DFT results

monoclinic Br3CaIK2 (space group Cm, monoclinic), +3% uniaxial strain along [010] by r²SCAN (remark: without LO-TO splitting) -> highest phonon wavenumber at q = 0 (without LO–TO splitting) 201 cm-1
tetragonal CoCuP (space group P4/nmm, tetragonal) by PBEsol (remark: without LO-TO splitting) -> highest phonon wavenumber at q = 0 (without LO–TO splitting) 435 cm-1
tetragonal GaInNSb (space group P4/nmm, tetragonal) by PBEsol (remark: without LO-TO splitting) -> highest phonon wavenumber at q = 0 (without LO–TO splitting) 531 cm-1
KNa2ZnH5 (space group Immm) by PET-OMat-S (machine-learned potential) (remark: without LO-TO splitting) -> highest phonon wavenumber at q = 0 (without LO–TO splitting) 1127 cm-1
Ga4Sb3P (space group P-43m), -4.5% uniaxial strain along [111] by LDA (remark: without LO-TO splitting) -> highest phonon wavenumber at q = 0 (without LO–TO splitting) 342 cm-1
tetragonal Cu2LaSc (space group P4/mmm, tetragonal) by PET-OMat-S (machine-learned potential) (remark: without LO-TO splitting) -> highest phonon wavenumber at q = 0 (without LO–TO splitting) 187 cm-1
Rh2ZnGe (space group P4/mmm) by r²SCAN (remark: without LO-TO splitting) -> highest phonon wavenumber at q = 0 (without LO–TO splitting) 232 cm-1
orthorhombic AuNa2O2Rb (space group Pnnm, orthorhombic) by PBEsol (remark: without LO-TO splitting) -> highest phonon wavenumber at q = 0 (without LO–TO splitting) 606 cm-1
monoclinic strontium dialuminate (space group C2/c, monoclinic), +2% uniaxial strain along [010], other dimensions held by PBEsol (remark: without LO-TO splitting) -> highest phonon wavenumber at q = 0 (without LO–TO splitting) 914 cm-1
trigonal AlAs2In3P2 (space group P3m1, trigonal) by HSE06 (remark: without LO-TO splitting) -> highest phonon wavenumber at q = 0 (without LO–TO splitting) 379 cm-1
AlSeCl7 (space group P1) by r2SCAN+D3(BJ) (remark: without LO-TO splitting) -> highest phonon wavenumber at q = 0 (without LO–TO splitting) 530 cm-1
tetragonal CsNaO4Os (space group I-4, tetragonal) by PBEsol (remark: without LO-TO splitting) -> highest phonon wavenumber at q = 0 (without LO–TO splitting) 888 cm-1
YNi4Sn (space group Cmmm) by r²SCAN (remark: without LO-TO splitting) -> highest phonon wavenumber at q = 0 (without LO–TO splitting) 310 cm-1
orthorhombic Ba2Cu3Ga (space group Pmm2, orthorhombic) by HSE06 (remark: without LO-TO splitting) -> highest phonon wavenumber at q = 0 (without LO–TO splitting) 167 cm-1
tetragonal CoFeNi2 (space group P4/mmm, tetragonal) by PBEsol (remark: without LO-TO splitting) -> highest phonon wavenumber at q = 0 (without LO–TO splitting) 288 cm-1
tetragonal Ga2TiZn (space group P4/mmm, tetragonal) by r²SCAN (remark: without LO-TO splitting) -> highest phonon wavenumber at q = 0 (without LO–TO splitting) 277 cm-1